DFT results

Ca3 Ge1 O8 Sr3 (C2/m), (001) in-plane biaxial strain of -1.5% | r²SCAN+D3(BJ) | total energy per atom referenced to zero strain: 5.518 meV atom⁻¹ | average of the two in-plane principal stresses (tension taken as positive): -4.022 GPa
Mo1 Se8 W3 (P-6m2), (0001) in-plane biaxial strain of +2.4% | GFN1-xTB (tight binding) (remark: doubtful: it relaxed to a cell whose proportions differ from the given one's by over 8%) | total energy per atom referenced to zero strain: 12.41 meV atom⁻¹ | average of the two in-plane principal stresses (tension taken as positive): 4.175 GPa
Li2O (Fm-3m), +6.75% shear strain between [001] and [110] | PBEsol | total energy per atom referenced to zero strain: 6.667 meV atom⁻¹ | shear stress: 3.934 GPa
alpha-platinum dioxide (P63mc), (0001) in-plane biaxial strain of -2% | rev-vdW-DF2 | total energy per atom referenced to zero strain: 12.82 meV atom⁻¹ | average of the two in-plane principal stresses (tension taken as positive): -8.445 GPa
Pb1 S1 Se1 Sn1 (R3m), (0001) in-plane biaxial strain of -2% | SevenNet-0 (machine-learned potential) | total energy per atom referenced to zero strain: 2.807 meV atom⁻¹ | average of the two in-plane principal stresses (tension taken as positive): -0.790 GPa
As2Se3 (P-3m1), +2.4% biaxial strain in the (0001) plane, other dimensions held | optB86b-vdW | total energy per atom referenced to zero strain: 10.21 meV atom⁻¹ | average of the two in-plane principal stresses (tension taken as positive): 2.823 GPa
Ca5 Se4 Te1 (I4/m), (001) in-plane biaxial strain of -3% | r²SCAN+D3(BJ)-ATM | total energy per atom referenced to zero strain: 21.96 meV atom⁻¹ | average of the two in-plane principal stresses (tension taken as positive): -4.705 GPa
Mg3BN3 (magnesium boron nitride) (P4/mmm), (001) in-plane biaxial strain of -1.6% | MACE-MPA-0 (machine-learned potential) | total energy per atom referenced to zero strain: 3.576 meV atom⁻¹ | average of the two in-plane principal stresses (tension taken as positive): -3.392 GPa
Cu2O (cuprous oxide) (Pn-3m), +4.5% [110]/[001] shear strain | r²SCAN+D3(BJ)-ATM | total energy per atom referenced to zero strain: 0.446 meV atom⁻¹ | shear stress: 0.261 GPa
Be1 S5 Zn4 (I-4m2), (001) in-plane biaxial strain of +2.4% | BEEF-vdW | total energy per atom referenced to zero strain: 6.150 meV atom⁻¹ | average of the two in-plane principal stresses (tension taken as positive): 2.199 GPa
Al1 In1 N2 (I-42d), -1.5% [001] uniaxial strain, lateral dimensions fixed | vdW-DF-cx | total energy per atom referenced to zero strain: 1.873 meV atom⁻¹ | uniaxial normal stress (compression negative): -3.097 GPa
Pb3 S4 Se1 Sn2 (R3m), (0001) in-plane biaxial strain of -0.8% | r²SCAN | total energy per atom referenced to zero strain: 1.243 meV atom⁻¹ | average of the two in-plane principal stresses (tension taken as positive): -0.801 GPa
In2 N1 P1 (P3m1), +1.5% biaxial strain parallel to (0001), zero out-of-plane strain | LAK | total energy per atom referenced to zero strain: 4.856 meV atom⁻¹ | average of the two in-plane principal stresses (tension taken as positive): 2.666 GPa
Mg2Si (Fm-3m), +2% biaxial strain in the (001) plane, other dimensions held | r²SCAN | total energy per atom referenced to zero strain: 7.745 meV atom⁻¹ | average of the two in-plane principal stresses (tension taken as positive): 2.817 GPa
Cd3PBrI2 (Pm), +1.5% uniaxial strain along [010], other dimensions held | r²SCAN | total energy per atom referenced to zero strain: 1.106 meV atom⁻¹ | uniaxial normal stress (compression negative): 0.660 GPa
As2 Ca1 Mn2 (P-3m1), (0001) in-plane biaxial strain of +2% | SevenNet-l3i5 (machine-learned potential) (remark: not the ground state) | total energy per atom referenced to zero strain: 4.754 meV atom⁻¹ | average of the two in-plane principal stresses (tension taken as positive): 1.832 GPa